Calculated properties

GaSb/ZnTe on GaSb(110) was studied in HSE06 with spin–orbit coupling, where its ΔE_v (GaSb relative to ZnTe) equals 0.782 eV, its computed E_g(GaSb) equals 0.593 eV and its computed E_g(ZnTe) equals 1.95 eV. In the lab, the interface of GaSb with ZnTe shows a valence band offset of 0.34 eV (in size, crystalline ZnTe on GaSb(110), photoemission).

hexagonal Hf₂S (101̄2)/tetragonal MgSiAs₂ (110) was studied in r2SCAN+rVV10 with HSE06 band edges (remark: this method failed a lab check: a barrier's change between two metals on one substrate), where its electron Schottky barrier equals 0.556 eV and its hole Schottky barrier equals 1.20 eV.

Within r2SCAN+rVV10, the Cu (111)–Mo₂N (001) (anti-anatase structure) interface is found to have a work of interfacial separation per unit area of 3.00 J/m², a W_adh (upper limit 2 × metal surface energy) of 3.00 J/m², a wetting angle θ of 51.7 deg and an equilibrium interface separation d_eq of 2.26 Å.

Within r2SCAN, CdBe2Te3 (space group Cc) is found to have a total magnetic moment per atom of 0.00 μB/atom.

a film of cubic Au (110) on rhombohedral NaHF₂ (011̄2) was studied in r2SCAN+rVV10, where its minimum distance across the interface d_min equals 2.60 Å and its interface dipole Δ equals 0.498 eV.

a film of hexagonal Mg (0001) on orthorhombic Cu₃Al (021), coincidence cell 3 was studied in r2SCAN+rVV10, where its interface separation energy equals 2.02 J/m², its minimum distance across the interface d_min equals 2.47 Å and its Φ(Mg) − Φ(Cu₃Al) equals -0.883 eV.

Within r2SCAN+rVV10, P63/mmc Dy(0001) on Im-3m W(110) is found to have an interface separation energy of 3.66 J/m², a minimum distance across the interface d_min of 2.82 Å and a Φ(Dy) − Φ(W) of -1.63 eV.

the Rh (111)–TiO₂ (100) (rutile structure) interface was studied in r2SCAN+rVV10 (remark: this method failed a lab check: a work of adhesion's change between two substrates), where its work of interfacial separation per unit area equals 0.910 J/m², its W_adh (upper limit 2 × metal surface energy) equals 0.908 J/m² and its wetting angle θ equals 131 deg.

a film of tetragonal Ag₄SiO₄ (101) on cubic C (111) was studied in r2SCAN+rVV10, where its minimum distance across the interface d_min equals 1.39 Å.

Within r2SCAN, tetragonal B₂Fe₅Si (space group I4/mcm) is found to have a bulk elastic modulus of 205 GPa.

Within r2SCAN+rVV10, a film of orthorhombic Ti₆Ge₅ (010) on hexagonal AlN (101̄0) is found to have a minimum distance across the interface d_min of 2.03 Å and an interface dipole Δ of 0.213 eV.

a film of hexagonal MoSe₂ (0001) on rhombohedral RbTmS₂ (101̄4) was studied in r2SCAN+rVV10, where its interface separation energy equals 0.331 J/m², its minimum distance across the interface d_min equals 3.51 Å and its interface dipole Δ equals 0.375 eV.

Within r2SCAN+rVV10, a film of cubic BaSnO₃ (110) on cubic BAs (110) is found to have an interface separation energy of 2.23 J/m², a minimum distance across the interface d_min of 1.40 Å and an interface dipole Δ of -0.389 eV.

Within r2SCAN+rVV10, Ti(0001) on LaOCl(001) (matlockite structure) is found to have an equilibrium interface separation d_eq of 2.01 Å.

a film of cubic LaNi₂ (100) on W (100) (Pm3̄n) was studied in r2SCAN+rVV10, where its interface separation energy equals 4.61 J/m², its minimum distance across the interface d_min equals 2.47 Å and its Φ(LaNi₂) − Φ(W) equals -1.69 eV.

ZrSSe/WSTe bilayer was studied in r2SCAN+rVV10 with HSE06 band edges (remark: unreliable, as it has next to no gap; this method failed a lab check: barrier for holes), where its ΔE_v (WSTe relative to ZrSSe) equals 1.10 eV.